{"compound": "Ge₇Si", "space_group": "Pm", "system": "point defect Al_{Ge} (site 7 of 7), 1 in 28", "method": "PET-OMat-S (machine-learned potential)", "substitution energy [eV]": 0.3}
{"compound": "Ca-Mg compound CaMg₃", "space_group": "P6₃/mmc", "method": "HSE06", "calculated bandgap energy [eV]": 0.0}
{"compound": "LiLa2SbO6", "space_group": "P21/c", "system": "(010) surface, 5.7 Å film", "method": "vdW-DF-cx", "remark": "doubtful: it includes the strain energy of another functional's geometry", "surface formation energy [J m⁻²]": 1.5}
{"compound": "neodymium aluminum hydride (NdAlH₆)", "space_group": "R-3m", "method": "PBEsol+SOC", "net magnetic moment μ [μ_B/atom]": 0.4}
{"compound": "sodium strontium thorium telluride (Na₂SrThTe₄)", "space_group": "P2/m", "system": "point defect Cl_{Te} (next to 3 Na, 1 Sr and 2 Th), 1 in 16", "method": "r2SCAN", "substitution energy [eV]": -0.4}
{"compound": "CaScTiPt2", "space_group": "I-4m2", "system": "(100) surface, 10.9 Å film", "method": "r2SCAN", "surface formation energy [J m⁻²]": 1.4}
{"compound": "potassium scandium thallium iodide (K₂ScTlI₆)", "space_group": "R3", "method": "r2SCAN", "a-axis length [Å]": 8.526, "cell length c [Å]": 21.57}
{"compound": "BaSbAsP", "space_group": "Cm", "method": "SCAN", "remark": "doubtful: it includes the strain energy of another functional's geometry", "ΔE_f [eV per atom]": -0.7}
{"compound": "MoWS₂Se₂", "system": "2D sheet", "method": "vdW-DF-cx", "remark": "doubtful", "valence band maximum below the vacuum level [eV]": 5.4}
{"compound": "Sc-Au-Ga compound ScAuGa", "space_group": "P-6m2", "system": "point defect Si_{Ga}, 1 in 12", "method": "PBEsol", "remark": "doubtful", "density of states within about 0.4 eV of the Fermi energy [states/eV per atom]": 0.522}
{"compound": "Nb-Pt compound NbPt₂", "space_group": "Immm", "method": "HSE06", "density of states within about 0.4 eV of the Fermi energy [states/eV per atom]": 0.426}
{"compound": "Nb-Mn-Pt compound NbMnPt₁₄", "space_group": "P4/mmm", "system": "neutral point defect V_{Pt} (site 5 of 5), 32-atom cell", "method": "HSE06", "density of states within about 0.4 eV of the Fermi energy [states/eV per atom]": 0.688, "spin polarisation of the electronic states near the Fermi level [%]": -1.67, "maximum site-projected spin moment [μB]": 4.393}